Simulation summary

DFT (r2SCAN) predicts that a substitutional silver impurity at the silicon site in α-quartz SiO₂ (charge -1, atom: O with 1 Si at 1.60 Å and 1 Ag at 1.97 Å, 2.0 Å from the defect) has a ground-state Bader charge of O of -1.30 e and a change in O Bader charge relative to the perfect crystal of 0.32 e.
DFT (r2SCAN) gives a substitutional bromine impurity at the oxygen site in monoclinic HfO₂ (charge +3, on the O site with 3 Hf at 2.04 to 2.14 Å) a mean Bader charge per atom for 2 O atoms lying 2.3 Å from the defect center of -1.11 e, a Hf Bader charge (one atom, 2.4 Å from the defect center) of 2.55 e, a Hf Bader charge (one atom, 2.5 Å from the defect center) of 2.59 e, a net Bader charge of one oxygen atom located 2.7 Å from the center of the defect, for the lower-valued of 2 kinds of site there of -1.37 e, a Bader charge on a single O atom at 2.7 Å from the defect centre, the higher of 2 distinct values there of -1.30 e and a Hf Bader charge (one atom, 2.8 Å from the defect center) of 2.63 e.
r²SCAN on r²SCAN+rVV10 geometries gives a surface O atom (bonded to 2 Al, and to Ti of the adsorbate; accepting an H bond from O; level with the adsorbate-free surface's top heavy atom) beside the adsorbed product of the step O-H* + TiCl4 → O-TiCl3* + HCl on hydroxylated alpha-phase Al₂O₃ (0001) with 15.3 × 10¹⁴ bridging OH groups per cm² (coverage 0.73 per nm²) (remark: the product may have lower forms) a ground-state Bader charge of O of -1.34 e and an atoms-in-molecules (AIM) charge on O with the core vacancy present and its charge counted of -0.84 e.